First-principles data

In3Pt2Y2 [C2/m], neutral V_Pt center, relative to the pure elements, supercell of 28 atoms by HSE (remark: doubtful: it includes the strain energy of another functional's geometry) -> energy of formation 2.5 eV
tetragonal scheelite VBiO4, Nb_Bi center, 1 in every 4 substituted by r2SCAN+rVV10 -> substitution energy E_sub -2.4 eV